Calculated properties

At the transition-state theory on r2SCAN+rVV10 level, HfCl4 adsorbed on a full inhibitor layer of (dimethylamino)trimethylsilane (bound by SiMe3(NMe2) + H* → SiC3H9* + C2H7N; 3.1 per nm²), less one molecule per cell, on monoclinic HfO2(-111) hydroxylated to 2.3 OH/nm² at terminal sites and 2.3 OH/nm² at bridging sites (A = 1.31 nm², P = 10 Pa) (remark: not checked against measurements; the reference layer relaxed to a lower form; with estimated vibrations) shows a log10 of the equilibrium fractional coverage by the intact molecule, ignoring reactions (250 °C) of 0.0.